Formula  Symmetry  Case  Functional  Average nearest-neighbor distance [Å]  Film thickness measured between the outermost atomic centers [Å]  Minimum interatomic distance [Å]
Ca2Mg3Ag(10-10) slab  P6_3/mmc  film 15.8 angstroms in thickness  r2SCAN  3.126  14.17  2.939
CoCu2(001) slab  I4/mmm  film 5.5 angstroms in thickness  PBEsol  2.452  3.547  2.452
La6SbTe3S2(010) slab  C2/m  film 13.0 angstroms in thickness  r2SCAN  3.037  11.41  2.909
MnFe2  Fmmm  (001) surface, 17.9 Å film  PBEsol  2.386  15.76  2.375